## low-density a-InGaZnO4 (ρ = 5.24 g/cm³), O atom (bonded to 3 In and 1 Ga; to 3 In without the defect; 3.69 Å from the defect) at interstitial H (charge -1; as a hydroxyl; nearest metals In at 2.6 Å, Zn at 2.6 Å, Ga at 3.0 Å, Ga at 3.0 Å and Ga at 3.1 Å)
LAK on r²SCAN geometries results
remark: such values missed their lab check; a learned potential made the glass; metals trap two of the electrons, and in HSE06 such forms are almost never as stable as charge +1
quadrupole coupling C_Q of ¹⁷O: 2.01 MHz